Computed values

A Zr-for-Hf substitution in rhombohedral HfTi₄Al₂C₃ (#160) (1 in 4) was studied in r²SCAN, where its average DOS within approximately ±0.4 eV of the Fermi level equals 0.323 states/eV per atom.